First-principles data

transition-state theory on r2SCAN+rVV10 (no better than guessing on published processes) predicts that the initial uptake of MoCl5 after the inhibitor acetic acid (100 Pa; a layer with a one-molecule gap in each cell wherever it stays) on bare TiN(100) versus amorphous SiO2 with 4.1 OH per nm² (precursor at 10 Pa) (remark: this method missed its lab check on sticking probabilities; first steps on ideal surfaces, not a film's selectivity; one patch of a glass that a learned potential made; the slab has a lower form; this approach missed its lab check on selectivity; uptake on TiN(100) is rough) has a log₁₀ of the uptake selectivity ratio, TiN(100) over SiO2, at 250 °C of 6.4.